Computed values

Q: What does PBEsol give for D022 NbPd3 (I4/mmm)?
A: The density of electronic states g(E) within roughly 0.4 eV on either side of the Fermi level is 0.498 states/eV per atom.

Q: What does r2SCAN give for Mn incorporated on the Ti sublattice in δ-titanium hydride (1 in 8)?
A: The density of electronic states g(E) within roughly 0.4 eV on either side of the Fermi level is 0.397 states/eV per atom, the degree of spin polarisation around E_F is -14.24 %, the total spin magnetic moment of the cell is 3.398 μB and the largest local magnetic moment (spin contribution) is 3.688 μB.

Task: estimate the r²SCAN+SOC result for MoNiP (P-62m).
Answer: density of electronic states g(E) within roughly 0.4 eV on either side of the Fermi level 0.612 states/eV per atom

Task: estimate the PBEsol result for Hf2Zr3TiC2N4 (Amm2) (remark: doubtful: the k-mesh, or the interpolation on it, may be too coarse).
Answer: density of electronic states g(E) within roughly 0.4 eV on either side of the Fermi level 0.289 states/eV per atom

Q: What does r2SCAN give for a neutral vacancy on the C sublattice in rock-salt niobium carbide (Fm-3m) (54-atom cell)?
A: The density of electronic states g(E) within roughly 0.4 eV on either side of the Fermi level is 0.378 states/eV per atom.

Q: What does PBE give for N substituting for O (next to 3 Ta) in Na2ZnTaO4 (P-6m2) (25% N)?
A: The density of electronic states g(E) within roughly 0.4 eV on either side of the Fermi level is 0.120 states/eV per atom.

Q: What does optB88-vdW give for the neutral B interstitial in TiZr2N3 (P-3m1) (24-atom cell)?
A: The density of electronic states g(E) within roughly 0.4 eV on either side of the Fermi level is 0.372 states/eV per atom.

Q: What does r2SCAN give for Ge substituting for As in PtAs (P63/mmc) (6.25% Ge)?
A: The density of electronic states g(E) within roughly 0.4 eV on either side of the Fermi level is 0.479 states/eV per atom.

Q: What does LDA give for A15 trimolybdenum silicide (Pm-3n)?
A: The density of electronic states g(E) within roughly 0.4 eV on either side of the Fermi level is 0.474 states/eV per atom.

Q: What does PBE give for CrB-type nickel monoboride?
A: The density of electronic states g(E) within roughly 0.4 eV on either side of the Fermi level is 0.309 states/eV per atom.

Q: What does PBE give for MnFeCo2 (P4/mmm)?
A: The density of electronic states g(E) within roughly 0.4 eV on either side of the Fermi level is 0.626 states/eV per atom, the degree of spin polarisation around E_F is 25.26 % and the largest local magnetic moment (spin contribution) is 2.899 μB.

Q: What does r2SCAN give for a neutral Nb self-interstitial in BaPbNb2O6 (P4/mmm) (30-atom cell)?
A: The density of electronic states g(E) within roughly 0.4 eV on either side of the Fermi level is 0.289 states/eV per atom.

Q: What does LDA give for the neutral H interstitial in YSc5N6 (P-3m1) (36-atom cell)?
A: The density of electronic states g(E) within roughly 0.4 eV on either side of the Fermi level is 0.064 states/eV per atom.

Task: estimate the PBE result for CoCuAl4 (P4/mmm).
Answer: density of electronic states g(E) within roughly 0.4 eV on either side of the Fermi level 0.456 states/eV per atom

Q: What does LAK give for O incorporated on the N sublattice in Zr2N (P4_2/mnm) (1 in 8)?
A: The density of electronic states g(E) within roughly 0.4 eV on either side of the Fermi level is 0.416 states/eV per atom.

Q: What does rev-vdW-DF2 give for NiRhAs2Se6 (C2)?
A: The density of electronic states g(E) within roughly 0.4 eV on either side of the Fermi level is 0.476 states/eV per atom.

Task: estimate the optB88-vdW result for a neutral vacancy on the Si sublattice (4-fold site) in GeSi2C2Sn (P3m1) (24-atom cell).
Answer: density of electronic states g(E) within roughly 0.4 eV on either side of the Fermi level 0.207 states/eV per atom

Task: estimate the PBE result for a neutral Hf-on-Nb antisite in HfZrNb2O8 (P422) (24-atom cell) (remark: doubtful).
Answer: density of electronic states g(E) within roughly 0.4 eV on either side of the Fermi level 0.422 states/eV per atom

Q: What does optB86b-vdW give for a neutral vacancy on the Ge sublattice (next to 1 Ge and 3 Sn) in SnGe2 (P3m1) (24-atom cell)?
A: The density of electronic states g(E) within roughly 0.4 eV on either side of the Fermi level is 0.265 states/eV per atom.

Q: What does PBE+D3(BJ) give for TiSnPtSe6 (P3m1)?
A: The density of electronic states g(E) within roughly 0.4 eV on either side of the Fermi level is 0.277 states/eV per atom.

Q: What does PBE give for As incorporated on the Si sublattice (site 3 of 4) in CoNi3Si8 (R-3m) (12.5% As)?
A: The density of electronic states g(E) within roughly 0.4 eV on either side of the Fermi level is 0.316 states/eV per atom.

Task: estimate the r2SCAN result for Nb incorporated on the Ta sublattice in BaTaS3 (P6_3/mmc) (25% Nb) (remark: doubtful).
Answer: density of electronic states g(E) within roughly 0.4 eV on either side of the Fermi level 0.237 states/eV per atom

Task: estimate the PBEsol result for Co3Pt2Ni3 (P4mm).
Answer: density of electronic states g(E) within roughly 0.4 eV on either side of the Fermi level 1.239 states/eV per atom, degree of spin polarisation around E_F -49.80 % and largest local magnetic moment (spin contribution) 1.765 μB

Q: What does r2SCAN give for F incorporated on the B sublattice (site 2 of 2) in ThCr2B6 (Immm) (5.56% F)?
A: The density of electronic states g(E) within roughly 0.4 eV on either side of the Fermi level is 0.430 states/eV per atom.